At the r2SCAN+U level, monoclinic cobalt(II) metavanadate shows an average on-site force constant of Co of 140 N/m, an average on-site force constant of V of 634 N/m and an average on-site force constant of O of 250 N/m.